First-principles data

gaseous NbF3, name: niobium trifluoride by CCSD(T)//ωB97X-D3(BJ) (remark: not checked against measurements; a ground state's spin is unsure) => ionisation energy (vertical) 8.71 eV, adiabatic IP 8.32 eV, VEA 1.08 eV, adiabatic electron affinity 1.14 eV, vertical detachment energy (VDE) of the anion 1.21 eV
gaseous Re(OMe), name: methoxorhenium by ωB97M-V//ωB97X-D3(BJ) (remark: not checked against measurements) => ionisation energy (vertical) 7.51 eV, adiabatic IP 7.44 eV, VEA 0.60 eV, adiabatic electron affinity 0.91 eV, vertical detachment energy (VDE) of the anion 1.08 eV
gaseous MoH(CO)3, name: tricarbonylhydridomolybdenum by PBE0-D3(BJ)//ωB97X-D3(BJ) (remark: not checked against measurements) => ionisation energy (vertical) 8.27 eV, adiabatic IP 7.23 eV, VEA 2.23 eV, adiabatic electron affinity 2.95 eV, vertical detachment energy (VDE) of the anion 3.35 eV
gaseous (SiH3)2O, name: disiloxane by PBE0-D3(BJ)//ωB97X-D3(BJ) (remark: not checked against measurements) => ionisation energy (vertical) 10.77 eV, adiabatic IP 10.38 eV
gaseous GaOI, name: iodooxogallium by CCSD(T)//ωB97X-D3(BJ) (remark: not checked against measurements) => ionisation energy (vertical) 10.01 eV, adiabatic IP 9.79 eV, adiabatic electron affinity 1.84 eV
gaseous Mo(CO)2(NO), name: dicarbonyl(nitrosyl)molybdenum by ωB97M-V//ωB97X-D3(BJ) (remark: not checked against measurements; the double hybrid and the other functionals disagree) => ionisation energy (vertical) 7.04 eV
gaseous AsCl2(NCO), name: dichloro(isocyanato)arsine by r²SCAN-D4//ωB97X-D3(BJ) (remark: not checked against measurements) => ionisation energy (vertical) 10.66 eV, adiabatic IP 10.02 eV, adiabatic electron affinity 1.97 eV, vertical detachment energy (VDE) of the anion 3.62 eV
gaseous GaMe2(OSiMe3), name: dimethyl(trimethylsiloxo)gallium by ωB97M-V//ωB97X-D3(BJ) (remark: not checked against measurements) => ionisation energy (vertical) 9.53 eV, adiabatic IP 8.69 eV, adiabatic electron affinity 0.15 eV, vertical detachment energy (VDE) of the anion 1.19 eV
gaseous TiCl2Br2, name: dibromodichlorotitanium by PBE0-D3(BJ)//ωB97X-D3(BJ) => ionisation energy (vertical) 10.61 eV
gaseous Nb(SiH3)F4, name: tetrafluoro(silyl)niobium by PBE0-D3(BJ)//ωB97X-D3(BJ) (remark: not checked against measurements) => ionisation energy (vertical) 10.22 eV, adiabatic ionization energy (AIE) including structural rearrangement of the cation 7.96 eV, VEA 1.25 eV, adiabatic electron affinity 2.06 eV, vertical detachment energy (VDE) of the anion 2.71 eV
gaseous Si(OH)(OtBu)3, name: tris(tert-butoxy)(hydroxy)silane by ωB97M-V//ωB97X-D3(BJ) (remark: not checked against measurements) => ionisation energy (vertical) 9.73 eV, adiabatic IP 9.00 eV
gaseous BMe(NEtMe), name: (ethylmethylamido)(methyl)boron by B2GP-PLYP-D3(BJ)//ωB97X-D3(BJ) (remark: not checked against measurements) => ionisation energy (vertical) 6.85 eV, adiabatic IP 5.48 eV
gaseous SnH2(NMe2)2, name: bis(dimethylamido)dihydridotin by r²SCAN-D4//ωB97X-D3(BJ) (remark: not checked against measurements) => ionisation energy (vertical) 7.23 eV, adiabatic IP 6.98 eV
gaseous WHF3, name: trifluorohydridotungsten by ωB97M-V//ωB97X-D3(BJ) (remark: not checked against measurements) => ionisation energy (vertical) 9.10 eV, adiabatic IP 8.66 eV, VEA 0.19 eV
gaseous SiMe3(OH), name: hydroxytrimethylsilane by r²SCAN-D4//ωB97X-D3(BJ) (remark: not checked against measurements) => ionisation energy (vertical) 9.73 eV, adiabatic IP 9.07 eV
gaseous HfCp(NMe2)3, name: (cyclopentadienyl)tris(dimethylamido)hafnium by PBE0-D3(BJ)//ωB97X-D3(BJ) (remark: not checked against measurements) => ionisation energy (vertical) 6.80 eV, adiabatic IP 6.56 eV